Q: What does r2SCAN on HSE06 geometries give for a hydrogen interstitial defect neighboring substitutional strontium on the hafnium site in ordered Hf0.5Zr0.5O2 (Pc) (ferroelectric orthorhombic phase with alternating (001) planes of Hf and Zr, q = 0, S = 1/2, near-C1 symmetry) (remark: this charge is never the stable one)?
A: The net unpaired spin on all hydrogen atoms combined is 0.00 electrons, the net unpaired spin on all hafnium atoms combined is -0.02 electrons, the net unpaired spin on all oxygen atoms combined is 1.00 electrons, the net unpaired spin on all strontium atoms combined is 0.02 electrons and the net unpaired spin on all zirconium atoms combined is -0.01 electrons.

Task: estimate the PBEsol on HSE06 geometries result for substitutional zirconium on the hafnium site neighboring substitutional lanthanum on the hafnium site in baddeleyite-type HfO2 (charge +1, spin 1, about C1 symmetry, nucleus: Hf with 7 O at 2.02 to 2.45 Å, 5.06 Å from the atom with the most spin).
Answer: site spin magnetisation (Voronoi-cell integration) -0.009 electrons

Task: estimate the optB88-vdW//rev-vdW-DF2 result for the reaction NH* + O* → OH* + N* on Si-terminated CoSi2(111) precovered with 9.9 N per nm² (slab area 1.12 × 10⁻¹⁴ cm² per cell) (remark: not checked against measurements; the surface itself rearranges; the layer rearranges into a higher form than its reference, and a lower one may exist; an adsorbed state may be short-lived; may include a further rebuilding of the surface).
Answer: reaction energy E_rxn, non-interacting separate adsorbates -0.47 eV

Task: estimate the optB88-vdW//rev-vdW-DF2 result for the reaction Ni(CH3CH(CH2)NC(CH3)NCH(CH3)CH3)(iPr-amd)* → Ni(iPr-amd)* + CH3CH(CH2)NC(CH3)NCH(CH3)CH3* on Ni/Si-terminated NiSi(010) (axes b < a < c) (iPr-amd: N,N'-diisopropylacetamidinate) (remark: the same calculation in rev-vdW-DF2 missed its lab check; the surface itself rearranges; no saddle, as the path falls straight to the products).
Answer: ΔE_max of the proposed path vs. adsorbed reactant 0.07 eV

Q: What does G₀W₀@r2SCAN + r2SCAN relaxation energies give for substitutional palladium on the gallium site in ordered Ga0.75Al0.25P (P-43m) (alloy with an ordered atomic arrangement) (remark: less sure for a partly filled d or f shell; a charge may not be stable; not converged with the cell's size; not checked against measurements)?
A: The trap level E_t − E_v (−3/−2) is 2.37 eV.

Q: What does PBEsol give for the band of the symmetric Ru-C stretch of CH bonded to two C and Ru (one mode per cell) at the reacting site after the step RuCp2 → Ru(C5H5)* + C5H5* on bare (111)-oriented Rh (computational cell 1.0 nm² in area) (remark: not checked against measurements; the product may have lower forms)?
A: The out-of-plane IR intensity per cell is 1.8 km/mol.

Task: estimate the B3LYP-D4/C-PCM result for the second transition state in the aqueous cleavage of the B-O bond of BF2-OSi(OH)3 (a cluster model of borosilicate glass) by F⁻ with NH4⁺ (3 further explicit waters, etchant at 1 mol/L, its parts already together, associative path; at this point: B-F forms, B-O breaks and H transfer).
Answer: r(B–O_leaving) 2.569 Å and magnitude of the imaginary wavenumber 43 cm^-1

Task: estimate the optB88-vdW on rev-vdW-DF2 geometries result for an ordered monolayer of the carboxylic acid C9H18O2 (R-COOH → RCOO* + ½ H2, R = octyl) on bare Ti(0001) (5.39 molecules per nm², 2 per cell) (remark: not checked against measurements; r2SCAN+rVV10's magnetism here may be an artefact; noisy by about 0.05 eV).
Answer: work function Φ of the uncoated substrate 4.58 eV